DFT results

DFT (PBEsol) run on Ti4Nb2GaAlH2 (I4/mmm) finished: formation energy = -0.4 eV per atom
r2SCAN+rVV10 run on monoclinic Ca2AlGeO6 (P21/c) finished: formation energy = -2.7 eV per atom
r2SCAN meta-GGA run on tetragonal Ca3CdO4 (I4/mmm) finished: formation energy = -2.7 eV per atom
r2SCAN meta-GGA run on orthorhombic RbTaTeO6 (Imma) finished: formation energy = -2.2 eV per atom
r2SCAN+rVV10 run on Ir2GaGe (Pmn21) finished: formation energy = -0.3 eV per atom
r2SCAN meta-GGA run on cubic Rh2Si (Fm-3m) finished: formation energy = -0.7 eV per atom
DFT (PBEsol) run on cubic ErCoSb (F-43m) finished: formation energy = -0.6 eV per atom
r2SCAN+rVV10 run on orthorhombic Au2Hg (Immm) finished: formation energy = 0.0 eV per atom
r2SCAN+rVV10 run on trigonal SrZnSiS4 (P31) finished: formation energy = -1.3 eV per atom
HSE06 hybrid DFT run on rhombohedral ordered Cd0.5Zn0.5Se0.5S0.5 (R3m) finished: formation energy = -0.8 eV per atom
r2SCAN meta-GGA run on monoclinic TlAgGeTe3 (Cc) finished: formation energy = -0.1 eV per atom
r2SCAN+U run on normal spinel Mg2TiO4 (Fd-3m) finished: formation energy = -3.2 eV per atom [experiment: formation enthalpy = -2163.3 kJ/mol (298 K)]
r2SCAN meta-GGA run on tetragonal HgZnGeS4 (I-4) finished: formation energy = -0.5 eV per atom
r2SCAN meta-GGA run on rhombohedral Dy6BiO12 (R-3) finished: formation energy = -3.3 eV per atom
r2SCAN meta-GGA run on Bi6Mo2TeO18 (P1) finished: formation energy = -1.6 eV per atom
r2SCAN meta-GGA run on Ca3Bi2O8 (I41/a) finished: formation energy = -2.1 eV per atom
r2SCAN+U run on Rh4NbV3O16 (P1) finished: formation energy = -1.9 eV per atom
DFT (PBEsol) run on cubic Zr6NbN8 (Fm-3m) finished: formation energy = -1.7 eV per atom
r2SCAN+rVV10 run on trigonal Bi2PdGeSb2O12 (P312) finished: formation energy = -1.4 eV per atom
r2SCAN meta-GGA run on orthorhombic NbPtGe (Pnma) finished: formation energy = -0.6 eV per atom
r2SCAN meta-GGA run on tetragonal AlAsO4 (aluminum orthoarsenate) (I41md) finished: formation energy = -2.2 eV per atom [experiment: AlAsO4 (P3121): formation enthalpy = -1431.1 kJ/mol (298.15 K)]
r2SCAN+rVV10 run on monoclinic Ga3N2O2F11 (C2/c) finished: formation energy = -2.1 eV per atom
r2SCAN+rVV10 run on monoclinic BaSb2 (P21/m) finished: formation energy = -0.9 eV per atom
r2SCAN meta-GGA run on cubic La3Au3Sb4 (I-43d) finished: formation energy = -1.1 eV per atom
r2SCAN+rVV10 run on orthorhombic CdSn2O5 (Cmcm) finished: formation energy = -1.7 eV per atom
vdW-DF-cx run on rhombohedral dibismuth tritelluride finished: formation energy = -0.2 eV per atom [experiment: formation enthalpy = -78.7 kJ/mol (hexagonal, 298 K)]
r2SCAN meta-GGA run on rhombohedral Ti6MnFe14Si7 (R-3) finished: formation energy = -0.4 eV per atom
r2SCAN meta-GGA run on monoclinic Cu4Ge11Te13 (Cm) finished: formation energy = 0.0 eV per atom
r2SCAN meta-GGA run on trigonal Sc2ZrN3 (P-3m1) finished: formation energy = -2.1 eV per atom
r2SCAN meta-GGA run on Hf2CSe MAX phase finished: formation energy = -1.3 eV per atom
r2SCAN meta-GGA run on trigonal HfTa9Nb2C6 (P31m) finished: formation energy = -0.7 eV per atom
HSE06+D3 run on rhombohedral MgGa2S4 (magnesium gallium sulfide) (R-3m) finished: formation energy = -1.1 eV per atom